Calculated properties

According to DFT-PBEsol, CaNiO2 (space group P4/mmm) (remark: doubtful) has a mean Fermi velocity of 2.480 10⁵ m/s and a largest spin moment on one atom of 0.355 μB.
At the DFT-PBEsol level, Ga₄BP₅ (space group R3m, No. 160) shows an electron effective mass of 0.24 electron masses.
At the DFT-PBEsol level, Mg5Sn3 (space group P4/mmm) (remark: without LO-TO splitting) shows a highest zone-center phonon of 218 cm⁻¹.
According to DFT-HSE06, YCo₂Sb₂ (space group I4/mmm, No. 139) (remark: doubtful: it includes the strain energy of another functional's geometry) has a formation energy of -0.40 eV per atom.
According to DFT-HSE06, Mg2TiO4 (space group Imma) (-2.4% biaxial strain in the (010) plane) has a volume of 10.3 Å³ per atom.
According to DFT-HSE06, Np₃Tl (space group Pm3̄m, No. 221) has a magnetic moment of 3.60 μB per atom.
According to DFT-PBEsol, Be₂STe (space group Pmc2₁, No. 26) has a formation energy of -0.66 eV per atom.
According to DFT-r2SCAN, AuAg (space group I4₁/amd, No. 141) (initial structure: I41/amd) has a density of states within about 0.2 eV of the Fermi level of 0.249 states/eV per atom, a mean Fermi velocity of 12.60 10⁵ m/s, a shear modulus (Hill average) of 28.95 GPa, a Young's modulus (Hill average) of 80.78 GPa, an elastic constant C11 of 151.7 GPa and an elastic constant C12 of 111.9 GPa.
According to PET-OMAD-S (machine-learned potential), MoZrW₂C₄ (space group P2/m, No. 10) has a bulk modulus of 312 GPa.
According to PBEsol+DMFT, SrCu₂O₃ (space group Pmmn, No. 59) (at 5 GPa) has a largest lasting moment of a d shell in the paramagnet of 0.784 μB and a largest instantaneous moment of a d shell of 0.916 μB.
According to DFT-HSE06, Cd2Zr3O8 (space group C2/m) (+1% biaxial strain in the (010) plane) has a lattice constant a of 10.80 Å, a lattice constant b of 6.401 Å, a lattice constant c of 5.584 Å, a density of 5.543 g/cm³, a mean distance to the nearest neighbour of 2.103 Å and a shortest distance from O to its first shell of neighbours of 2.050 Å.
At the HISS level, W2MoSiC4 (space group P3m1) (-2% biaxial strain in the (0001) plane) shows a density of states within about 0.4 eV of the Fermi level of 0.351 states/eV per atom.
At the DD-r2SCANH level, YOBr (space group R-3m) (on the lattice of YOCl) shows a theoretical smallest direct gap of 6.400 eV.
According to MN15-L, AlBNP (space group C2/m, No. 12) (at 5 GPa) has an electron effective mass of 0.51 electron masses.
According to DFT-r2SCAN, Zr2WGe2 (space group P4/mbm) has a density of 9.562 g/cm³, a mean distance to the nearest neighbour of 2.623 Å, a lattice constant a of 6.816 Å, a lattice constant c of 3.824 Å and a mean distance from the Ge site to its 9 nearest neighbours of 2.732 Å.
According to optPBE-vdW, TaNi₂P₂ (space group P3̄m1, No. 164) has a formation energy of -0.59 eV per atom.
At the HSE06+D3(BJ) level, Mo₂Re₂S₅TeSe₂ (space group Pm, No. 6) shows a density of states within about 0.4 eV of the Fermi level of 0.308 states/eV per atom.
According to DFT (LDA), Mo₄SeTe₇ (space group P3m1, No. 156) has a formation energy of -0.36 eV per atom.
At the DFT (LDA) level, Ga₂AlPAs₂ (space group Imm2, No. 44) ((010) in-plane biaxial strain of -2%) shows an energy relative to the unstrained cell of 9.198 meV/atom and a mean in-plane stress, positive in tension of -3.452 GPa.
At the PBEsol+SOC level, WIrCoCu (space group F-43m) (remark: doubtful) shows a density of states within about 0.2 eV of the Fermi level of 0.634 states/eV per atom and a largest spin moment on one atom of 0.897 μB.
According to N12, Cs₂K₂ZnBi₂ (space group R3̄m, No. 166) has a formation energy of -0.22 eV per atom.
At the DFT-r2SCAN level, NaRuO3 (space group R-3c) (remark: not the ground state) shows a volume of 10.8 Å³ per atom.
According to SevenNet-0 (machine-learned potential), Rb₃NiO₂ (space group P4₂/mnm, No. 136) (+2.25% axial strain in the [110] direction) has an energy relative to the unstrained cell of 1.494 meV/atom and a uniaxial stress, positive in tension of 0.774 GPa.
According to DFT-PBEsol, Mg₂HfGeO₆ (space group R3, No. 146) (R3-ordered, unlike-pair fraction 100%) has a volume of 10.4 Å³ per atom.